According to rVV10, VMoS2Se2 (space group P-6m2, No. 187) has an incompressibility of 50 GPa.